Compound & Case & Theory & Remark & Result \\
\hline
(0001)-oriented wurtzite AlN between short-circuited (110)-oriented RhAl electrodes & 8 cation planes thick, CsCl-type RhAl strained to fit the film, abrupt single-domain model, at the interface that the polarization points away from & r²SCAN+rVV10 & not checked against measurements; the electrode is strained by up to 6.4% & areal density of contacts from the film's Al to the electrode's Al 4.8 per nm²; shortest length of contacts from the film's Al to the electrode's Al 2.72 Å; mean length of contacts from the film's Al to the electrode's Al 2.78 Å; areal density of contacts from the film's Al to the electrode's Rh 8.4 per nm²; shortest length of contacts from the film's Al to the electrode's Rh 2.75 Å; mean length of contacts from the film's Al to the electrode's Rh 2.98 Å \\
wurtzite Al$_{0.67}$Sc$_{0.33}$N(0001) film sandwiched between Al-terminated RuAl(001) electrodes under short-circuit conditions & 8 cation planes thick, ordered alloy with zigzag chains of the rarer cation, CsCl-type RuAl strained to fit the film, abrupt single-domain model, at the interface that the polarization points toward & r²SCAN+rVV10 & not checked against measurements; the electrode is strained by up to 5.5% & areal density of contacts from the film's Al to the electrode's Al 4.8 per nm²; shortest length of contacts from the film's Al to the electrode's Al 2.75 Å; mean length of contacts from the film's Al to the electrode's Al 2.82 Å; areal density of contacts from the film's Sc to the electrode's Al 12.1 per nm²; shortest length of contacts from the film's Sc to the electrode's Al 2.96 Å; mean length of contacts from the film's Sc to the electrode's Al 3.18 Å \\